Computed values

Within r2SCAN+rVV10, the ligand transfer F* + SnCl4 → Cl* + SnFCl3, which hands Cl to a top Si atom (originally bonded to 3 O and 1 F) on alpha-cristobalite SiO2 (101) surface bearing 4.9 F per square nanometre (surface unit cell of 1.63 nm²) is found to have a r(Cl-Si) at the TS, bond formed of 2.23 angstrom, a r(Sn-F) at the TS, bond formed of 2.12 angstrom, a r(Sn-Cl) at the TS, bond broken of 2.55 angstrom, a r(F-Si) at the TS, bond broken of 1.90 angstrom and a lower bound on the imaginary frequency of the transition state of 41 cm^-1.